DFT results

r²SCAN+rVV10 predicts that PtSiS [#29] has a shear modulus of 93 GPa and a Young's modulus of 233 GPa.
strained cells' stresses (r²SCAN+rVV10) gives silicon sesquitelluride (Si2Te3) [#15] a longitudinal modulus, as AMSET was given it of 23 GPa.
r²SCAN+rVV10 gives W2Si3As3SeS3 [P-6] a volume of 21.5 Å³ per atom.
r²SCAN+U gives WMo2O6 [#60] a volume of 11.7 Å³ per atom.